Calculated properties

At the PBE+D3(BJ) level, a sheet of BiSbTe3 (R3m) (3-layer) shows a cleavage energy Ecl of 0.48 J m⁻². At the PBE+D3(BJ) level, ordered Na0.5Li0.5Se0.5S0.5 (P3m1) (remark: doubtful: it includes the strain energy of another functional's geometry) shows an alloy formation enthalpy from the P3m1 parent compounds NaLiS2 and NaLiSe2 of 12.41 meV per atom. According to RPBE, Al replacing Zn (Al_Zn) in BeZnSe2 (I-42d) (1 out of 8) (remark: doubtful) has a M_tot per cell of 0.407 Bohr magnetons and a maximum spin magnetic moment on a single atom of 0.087 Bohr magnetons. At the MACE-MPA-0 (machine-learned potential) level, Sb replacing Se (Sb_Se) in zinc-blende BeSe (F-43m) (1 out of 27) shows a substitution energy E_sub of 3.17 eV. According to PBEsol, the (11-20) surface plane of ordered Hf0.5Zr0.5 (P-6m2) (film 8.0 angstroms in thickness) (remark: doubtful: it includes the strain energy of another functional's geometry) has a surface energy σ of 1.93 J m⁻². According to PBE, CaAu5 (F-43m) has an electronic density of states near the Fermi level (within about 0.4 eV) of 0.310 states/eV per atom. At the PBEsol level, the (10-10) surface plane of InGa5As6 (P31m) (film 18.2 angstroms in thickness) shows a calculated bandgap of 0.77 eV. At the WC level, the (11-20) surface plane of CoPd (R-3m) (film 8.0 angstroms in thickness) shows a net spin moment of 1.14 Bohr magnetons per atom. At the PBE level, the (010) surface of lautite (CuAsS) (Pnma) (7.7 Å film) shows a surface energy σ of 0.37 J m⁻². At the revPBE level, the (10-10) surface plane of La2Pd4CdPb (P-3m1) (film 12.1 angstroms in thickness) shows an electronic density of states near the Fermi level (within about 0.2 eV) of 0.576 states/eV per atom. At the r²SCAN level, Sn replacing Zn (Sn_Zn) in Zn2Al5 (C2/m) (biaxially strained by +1.5% in the (001) plane ({311} in cubic notation), substituted fraction 1/10) shows an electronic density of states near the Fermi level (within about 0.4 eV) of 0.341 states/eV per atom. According to PBE+D3(BJ), neutral Sn on the S site (Sn_S) (site 3 of 3) in Hf2SnS6 (P-3m1) (36 atoms/cell) (remark: doubtful: the moment doesn't fit the electron count, so bands are partly filled on this k-mesh) has a M_tot per cell of 0.998 Bohr magnetons and a maximum spin magnetic moment on a single atom of 0.116 Bohr magnetons.